With LDA, we obtain for a two-dimensional crystal of rhombohedral MoAsI (R3m) (N = 3 layers) a density of states within about 0.2 eV of the Fermi level of 0.445 states/eV per atom.
Calculations on the (100) facet of tetragonal CuSnO2 (P4/nmm) (3.8 Å thick) with PBE yield a density of states within about 0.2 eV of the Fermi level of 0.214 states/eV per atom.
With PBEsol, we obtain for rhombohedral V2CO (R-3m) a density of states within about 0.2 eV of the Fermi level of 0.532 states/eV per atom and a mean Fermi velocity of 4.018 10⁵ m/s.
Calculations on the (110) facet of orthorhombic Ti2GaAl (Pmmm) (4.6 Å thick) with PBEsol+SOC yield a density of states within about 0.2 eV of the Fermi level of 1.583 states/eV per atom.